According to RPBE on rev-vdW-DF2 geometries, Nb/1H-TaS2 monolayer with one upper-face S monovacancy (one Nb atom, no substrate) (remark: the same calculation in r2SCAN+rVV10 missed its lab check) has a binding energy at the most stable site, relative to the free atom (positive = bound) of 5.40 eV, an energy at the top of the pass-through barrier, relative to the atom far from the sheet of -3.20 eV, an energy at the most stable site relative to an adatom on the pristine sheet of 0.41 eV and a ΔE_TS for passing through the sheet (ref. adatom on pristine sheet) of 2.61 eV. At the RPBE on rescaled r2SCAN geometries level, the Ru-H pair (Ru on Cu's site and interstitial H) in Cu (Fm-3m) (108-site supercell, 4.01 Å apart, sharing 1 host neighbour, H beside 6 Cu) (remark: not checked against measurements) shows a binding energy (positive for attraction) of 0.052 eV. At the rev-vdW-DF2 on r2SCAN+rVV10 geometries level, one Al atom on free-standing monolayer 1H-WS2 with one S vacancy in the upper face (remark: the same calculation in r2SCAN+rVV10 missed its lab check) shows a binding energy at the most stable site, relative to the free atom (positive = bound) of 2.21 eV, an energy at the top of the pass-through barrier, relative to the atom far from the sheet of 2.67 eV, an energy at the most stable site relative to an adatom on the pristine sheet of -1.17 eV and a ΔE_TS for passing through the sheet (ref. adatom on pristine sheet) of 3.71 eV. According to rev-vdW-DF2 on r2SCAN+rVV10 geometries, lone rhodium adatom on suspended monolayer 1H-WS2 with one W and three of its coordinating S atoms missing, cut from the upper surface (remark: the same calculation in r2SCAN+rVV10 missed its lab check) has a binding energy at the most stable site, relative to the free atom (positive = bound) of 7.07 eV, an energy at the top of the pass-through barrier, relative to the atom far from the sheet of -6.05 eV, an energy at the most stable site relative to an adatom on the pristine sheet of -4.08 eV and a ΔE_TS for passing through the sheet (ref. adatom on pristine sheet) of -3.06 eV. At the PBEsol on rescaled r2SCAN geometries level, the F_Al–O_i pair (with F off-center) in cubic aluminum (Fm-3m) (108-site supercell, 2.33 Å apart, sharing 2 host neighbours, F beside 3 Al, O beside 4 Al) (remark: not checked against measurements; takes r2SCAN's k-mesh correction, which is too large for this functional; may include binding to the vacancy beside F; the interaction reaches far, so further shells and periodic images may matter) shows a binding energy (positive for attraction) of 0.306 eV. According to r2SCAN+rVV10, one W atom on free-standing graphene with a 21.8° tilt boundary of pentagons and heptagons (remark: this method missed its lab check) has a binding energy at the most stable site, relative to the free atom (positive = bound) of 1.17 eV, an energy at the top of the pass-through barrier, relative to the atom far from the sheet of 1.77 eV, an energy change on moving one W atom from the bulk to its most stable site of 7.19 eV, a transition-state energy of through-layer migration, bulk tungsten as reference of 10.13 eV, an energy at the most stable site relative to an adatom on the pristine sheet of -0.58 eV and a ΔE_TS for passing through the sheet (ref. adatom on pristine sheet) of 2.36 eV. At the rev-vdW-DF2 level, one Cr atom on free-standing monolayer 1H-NbS2 with one S vacancy in the upper face (remark: the same calculation in r2SCAN+rVV10 missed its lab check) shows a binding energy at the most stable site, relative to the free atom (positive = bound) of 3.55 eV, an energy at the top of the pass-through barrier, relative to the atom far from the sheet of -1.53 eV, an energy change on moving one Cr atom from the bulk to its most stable site of 0.79 eV, a transition-state energy of through-layer migration, bulk chromium as reference of 2.80 eV, an energy at the most stable site relative to an adatom on the pristine sheet of 0.48 eV and a ΔE_TS for passing through the sheet (ref. adatom on pristine sheet) of 2.49 eV. According to HSE06+rVV10 on r2SCAN+rVV10 geometries, one Ag atom on free-standing pristine monolayer 1H-MoSe2 (remark: the same calculation in r2SCAN+rVV10 missed its lab check) has a binding energy at the most stable site, relative to the free atom (positive = bound) of 0.73 eV and an energy at the top of the pass-through barrier, relative to the atom far from the sheet of 3.04 eV. According to HSE06+rVV10 on r2SCAN+rVV10 geometries, one Ta atom on free-standing monolayer 1H-WS2 with a vacancy of one W and all its six S neighbours (remark: the same calculation in r2SCAN+rVV10 missed its lab check; includes a lasting relaxation of the sheet; the empty opening is metastable) has a binding energy at the most stable site, relative to the free atom (positive = bound) of 9.76 eV, an energy at the top of the pass-through barrier, relative to the atom far from the sheet of -9.37 eV, an energy at the most stable site relative to an adatom on the pristine sheet of -7.59 eV and a ΔE_TS for passing through the sheet (ref. adatom on pristine sheet) of -7.21 eV. At the RPBE on rescaled r2SCAN geometries level, a pair of Ti atoms, each substituting for Mo, in cubic molybdenum (Im-3m) (108-site supercell, 2.79 Å apart, on lattice sites 2.73 Å apart, sharing no host neighbours) (remark: the same calculation in r2SCAN missed its lab check on indium's pairs in Cu and Ag) shows a binding energy (positive for attraction) of -0.205 eV. At the RPBE on r2SCAN+rVV10 geometries level, single Rh atom on freestanding monolayer h-BN with one N vacancy (remark: the same calculation in r2SCAN+rVV10 missed its lab check) shows a binding energy at the most stable site, relative to the free atom (positive = bound) of 6.64 eV, an energy at the top of the pass-through barrier, relative to the atom far from the sheet of -2.40 eV, an energy at the most stable site relative to an adatom on the pristine sheet of -6.05 eV and a ΔE_TS for passing through the sheet (ref. adatom on pristine sheet) of -1.81 eV. At the PBEsol on rescaled r2SCAN geometries level, the complex formed by two interstitial oxygen atoms in cubic ruthenium aluminide (Pm-3m) (CsCl type structure, 108-site supercell, 2.83 Å apart, sharing no host neighbours, each O beside 2 Al) (remark: not checked against measurements; the interaction reaches far, so further shells and periodic images may matter) shows a binding energy (positive for attraction) of -0.260 eV.